α-quartz SiO2 (space group P3221), As on Si's site next to C on Si's site, charge 0, spin 1/2, about C1 symmetry, nucleus: O with 1 C at 1.39 Å and 1 Si at 1.66 Å, 3.94 Å from the atom with the most spin by r2SCAN on HSE06 geometries (remark: this charge is never the stable one) → quadrupole coupling eQVzz/h of ¹⁷O -9.66 MHz, net spin on the atom (in its Voronoi cell) 0.040 electrons
sapphire (aluminum(III) oxide), Fe(Al), charge +1, spin 1, about C1 symmetry, nucleus: O with 3 Al at 1.89 to 2.01 Å and 1 Fe at 1.91 Å, 1.91 Å from the atom with the most spin by r2SCAN on HSE06 geometries → quadrupole coupling eQVzz/h of ¹⁷O -4.08 MHz, net spin on the atom (in its Voronoi cell) 0.005 electrons
m-hafnium(IV) oxide, Mo(i), charge +3, spin 1/2, about C1 symmetry, nucleus: O with 3 Hf at 2.12 to 2.38 Å and 1 Mo at 2.15 Å, 2.15 Å from the atom with the most spin by r2SCAN on HSE06 geometries → quadrupole coupling eQVzz/h of ¹⁷O -3.86 MHz, net spin on the atom (in its Voronoi cell) 0.025 electrons
wurtzite ZnO (space group P63mc), P on O's site, charge 0, spin 1/2, about C1 symmetry, nucleus: O with 4 Zn at 1.96 to 1.99 Å, 3.29 Å from the atom with the most spin by r2SCAN on HSE06 geometries → quadrupole coupling eQVzz/h of ¹⁷O -0.57 MHz, net spin on the atom (in its Voronoi cell) 0.034 electrons
indium gallium zinc oxide (space group P2/m), Ag(Ga), Ga and Zn ordered in rows, charge -1, spin 1/2, about Cs symmetry, nucleus: O with 2 Zn at 1.91 Å, 1 Ga at 1.96 Å and 1 Ag at 2.23 Å, 2.23 Å from the atom with the most spin by r2SCAN on HSE06 geometries → quadrupole coupling eQVzz/h of ¹⁷O 0.36 MHz, net spin on the atom (in its Voronoi cell) 0.072 electrons